Computed values

Within r²SCAN+D3(BJ), a two-dimensional (2D) nanosheet of triclinic MnS2 [P-1] (1L) is found to have a harmonic average of the effective mass of holes over crystal directions of 1.704 m0.
Within PBE+D3(BJ), BiSbN2F2 [C2/c] (remark: doubtful) is found to have a harmonic average of the effective mass of holes over crystal directions of 0.773 m0.
Within PBE+D3(BJ), a two-dimensional (2D) nanosheet of hexagonal MoSSe [P63mc] (2-layer stack) is found to have a harmonic average of the effective mass of holes over crystal directions of 1.149 m0.
rhombohedral In2AlGaS6 [R3] was studied in DFT (PBEsol), where its harmonic average of the effective mass of holes over crystal directions equals 0.631 m0, its G_H equals 30.45 GPa, its modulus of elasticity (Hill average) equals 81.63 GPa, its highest phonon frequency at q = 0 for the cell used in the calculation equals 359.3 cm-1, its energy relative to the composition-weighted average of InGaS3 and InAlS3 in their R3c forms equals 1.812 meV/atom and its Hill-averaged Poisson ratio equals 0.340.